Simulation summary

According to DFT-HSE06, Ge(Si)–O(N) in beta-Si3N4 (charge 0, spin 1/2, on the N site with 3 Si at a mean 1.73 Å, about Cs symmetry, nucleus: N with 2 Si at 1.72 Å and 1 Ge at 1.84 Å, 1.84 Å from the atom with the most spin) (remark: this charge is never the stable one) has a l = 1 component of the spin population in the atom's PAW sphere of 0.094 electrons. According to HSE06 on r2SCAN+rVV10 geometries, charge-compensated W-doped polar orthorhombic HfO2 (Pca2_1) with W on 12.5% and vacancies on 6.25% of the cation sites (fully relaxed, one Hf26W4O64 SQS, uniform switching through the tetragonal P4_2/nmc structure) (remark: the tetragonal structure is distorted) has a calculated E_gap (at the transition state) of 2.80 eV. According to DFT-r2SCAN, TiN in Fm-3m, no. 225 (pure shear stress on the (111) plane in the [-1-12] direction) has a linear-elastic shear modulus of 223 GPa. According to ωB97X-D3(BJ), gaseous TaHF2 (name: difluorohydridotantalum) (remark: a ground state's spin is unsure) has an interatomic distance d(Ta-H) of 1.763 Å, a center–ligand internuclear distance R(Ta–F) of 1.873 Å, a bond angle ∠(F–Ta–F) of 142 deg and a fluorine–tantalum–hydrogen angle of 109 deg. According to r2SCAN-D4//ωB97X-D3(BJ), the gas-phase dissociative ionization e⁻ + GeCl2(OMe2) → GeCl2⁺ + Me2O + 2 e⁻ (remark: not checked against measurements) has a 0 K thermochemical limit for the reaction of 10.68 eV. According to one-shot HSE06 on r2SCAN+rVV10 orbitals and geometries, a free-standing (111) film of 4 cation layers cut from monoclinic (P21/c) ZrO2 (bare) (remark: not checked against measurements) has a specific surface energy (mean of both faces) of 1.25 J/m² and a ΔE_tot w.r.t. the bulk P21/c phase of 480.8 meV per cation. At the rev-vdW-DF2 level, adsorbed N(CH3)3 on Al-terminated Al3Ti(110) shows a minimum adsorbate–surface N–Al distance of 2.19 Å and a C–N bond distance in the adsorbate of 1.48 Å. According to DFT-r2SCAN, an O atom (bonded to 2 Ga and 1 Zn; 3.81 Å from the defect) at interstitial H (charge -1; as H on metal; nearest metals Ga at 1.5 Å, Zn at 1.7 Å, Ga at 2.9 Å, Ga at 3.3 Å and Ga at 3.4 Å) in amorphous In-Ga-Zn oxide (In:Ga:Zn = 1:4:1) (remark: such values missed their lab check; a learned potential made the glass; usually not the lowest form at this charge) has a ¹⁷O QCC (C_Q) of 5.06 MHz and a quadrupole asymmetry parameter η of 0.54. At the HSE06-D3(BJ)//r2SCAN+rVV10 level, the reaction H* + H* → H2(g) (recombinative desorption) at neighbouring atoms of two dimers in one row (Ge-H and Ge-H) on 2×1 H/Ge(001) surface with one B atom dimerized with the first atom (no H on B, 2.56 nm² surface cell) (remark: r2SCAN+rVV10 missed its lab check on barriers) shows a reaction barrier of 1.71 eV and an activation energy of the reverse reaction starting from the adsorbed products of 0.22 eV. According to rev-vdW-DF2//r2SCAN+rVV10, a neutral As atom on Si's site in 4H-SiC(000-1):H surface (0.98 nm² supercell) (remark: r2SCAN+rVV10 missed its lab check; a state is metallic, and so sensitive to the k-mesh; a structure isn't fully relaxed) has a segregation energy from the sixth atomic layer to the second atomic layer (negative if favourable) of 0.18 eV. According to r2SCAN-D4//ωB97X-D3(BJ), the gas-phase dissociative electron attachment e⁻ + nHexNH2 → CH3CH2CH2CH2CH2 + CH2NH2⁻ (parent molecule: hexylamine) (remark: not checked against measurements) has a 0 K thermochemical limit for the reaction of 3.80 eV. According to HISS + transition-state theory with r2SCAN prefactors, interstitial H in amorphous In-Ga oxide (In:Ga = 1:2) (180-atom sample no. 3) (remark: a learned potential made the glass; the activation energy is too high, to judge by measurements) has a base-10 logarithm of the defect diffusivity in cm²/s at 100 °C in the +1 charge state of -17.9, a base-10 logarithm of the defect diffusivity in cm²/s at 200 °C in the +1 charge state of -14.3, a base-10 logarithm of the defect diffusivity in cm²/s at 300 °C in the +1 charge state of -11.9 and a base-10 logarithm of the defect diffusivity in cm²/s at 400 °C in the +1 charge state of -10.3. According to transition-state theory on HSE06-D3(BJ)//r2SCAN+rVV10, the etch step (*Si)3SiBr + H2O(g) → (*Si)2SiBr(OH) + *SiH (H2O breaking the Si-Si back bond) on Br/Si(111) at a coverage of one Br on every top-layer Si atom (1.15 nm² surface cell) (remark: r2SCAN+rVV10 missed its lab check on barriers; a higher saddle may lie on the way) has a log10 of the elementary-step rate per free surface site in s⁻¹ from the gas at p = 1 Torr and T = 25 °C of -43.8, a log10 of the elementary-step rate per free surface site in s⁻¹ from the gas at p = 1 Torr and T = 250 °C of -24.3 and a log10 of the elementary-step rate per free surface site in s⁻¹ from the gas at p = 1 Torr and T = 600 °C of -13.7. At the RPBE level, O adatom on clean Au(111) (adsorbate surface density 0.86 × 10¹⁸ m⁻²) (remark: the real surface's reconstruction is left out) shows a shortest O-Au bond length between adsorbate and surface of 2.16 Å. According to r2SCAN+rVV10, a single Mo adatom on free-standing pristine monolayer 1H-WSe2 under 2% biaxial tensile strain (at the saddle point for penetration through the sheet) (remark: the top is a crossing of two electronic states) has an E_def of the sheet of 3.58 eV. At the DFT-HSE06 level, tetragonal (P42/nmc) ZrO2 with Y on 6.25% of the cation sites and Ta on 6.25% of the cation sites (stress-free, one quasi-random Zr28Y2Ta2O64 cell) (remark: the same calculation in r2SCAN+rVV10 missed its lab check) shows a mean static k value at fixed strain of 51.8, a lowest principal static dielectric constant at constant strain of 20.4, a second-largest principal static permittivity at constant strain of 61.5 and a largest principal static ε_r at constant strain of 73.6. At the ωB97M-V without VV10//ωB97X-D3(BJ) level, gaseous Ag(N2) (name: (dinitrogen)silver) shows a μ_tot of 0.29 D. At the r2SCAN+rVV10 level, a surface Si atom (bonded to 3 O, and to O of the adsorbate; 1.0 Å below the adsorbate-free surface's top heavy atom) beside reacted HCHO (turned into CH3O2 (with OH from the slab, on Si)) on hydroxylated α-quartz SiO2(0001) (9.7 geminal OH/nm²) (adsorbed at a surface density of 0.70 × 10¹⁴ per cm²) (remark: other products may be lower) shows a length of the shortest silicon–oxygen bond of 1.61 Å, a maximum Si–O bond length of 1.62 Å and a silicon–oxygen bond distance to the adsorbate of 1.64 Å. According to scalar-relativistic r2SCAN, a pair of neutral Fe and Ge atoms in vacuum (for the lowest-energy unrestricted determinant found) (remark: spin-contaminated, so the true ground state's may differ) has a number of excess majority-spin electrons at a distance of 1.1 Å of 0.00, a number of excess majority-spin electrons at a distance of 1.8 Å of 2 and a number of excess majority-spin electrons at a distance of 2 Å of 2. At the harmonic transition-state theory on r2SCAN+rVV10//rev-vdW-DF2 level, the reaction Zn(Me-amd)(C2H5)* → Zn(Me-amd)* + C2H5* on Cu(111) (Me-amd: N,N'-dimethylacetamidinate) (remark: the same calculation in rev-vdW-DF2 missed its lab check on barriers; only an estimate, as no saddle converged; a reactant or product has no intact minimum) shows a log10 of the reverse reaction rate per site in s⁻¹ at unit coverages and 300 °C of 9.3. At the rev-vdW-DF2 level, the reaction Rh(hfac)(CO)2(g) + 3 (CH3)2NNH2(g) → Rh(s) + 3 CH3NCH2(g) + 3 HCN(g) + 4 CO(g) + 1/2 H2(g) + 6 HF(g) (hfac: hexafluoroacetylacetonate) (remark: this method missed its lab check, putting depositions too far uphill) shows a ΔE_rxn (electronic) of 5.69 eV, a reaction free energy at 200 °C with each gas at 1 bar of -4.74 eV, a reaction free energy at 300 °C with each gas at 1 bar of -6.67 eV and a reaction free energy at 400 °C with each gas at 1 bar of -8.60 eV. According to ωB97M-V//ωB97X-D3(BJ), the gas-phase reaction Zr(N(CH3)2)4 + Si(NH2)4 → Zr(NHSi(NH2)3)(N(CH3)2)3 + HN(CH3)2 (second reactant: a molecular model of an amino group; surface modeled: silicon nitride) (remark: not checked against measurements; another of the model's groups binds in the highest saddle, which may lie too low) has a H(TS) − H(separated reactants) at 298 K on the singlet (S = 0) surface of -27.8 kJ/mol. According to DFT-r2SCAN, the polar Pca2₁ phase of HfO2 with 18.8 cat.% Sc and compensating vacancies on 4.69% of O sites (zero stress, single Hf26Sc6O61 SQS, single domain, axis 1 ∥ long axis, axis 3 ∥ P (fluorite reference)) (remark: not checked against measurements; the polar phase is strongly distorted; a more distorted form of the stress-free polar phase is lower) has a piezoelectric modulus d31 of 0.6 pm/V, a piezoelectric modulus d32 of -3.2 pm/V, a piezoelectric modulus d15 of 0.7 pm/V and a piezoelectric modulus d24 of 12.1 pm/V. At the r2SCAN + transition-state theory with r2SCAN vibrations level, a Va(Ca) center in CaSi in Cmcm, no. 63 (remark: this method missed its lab check on diffusion in compounds; uses lower magnetic states in which it wasn't relaxed) shows a log10(D_defect,b / cm² s⁻¹) at 300 °C of -12.5.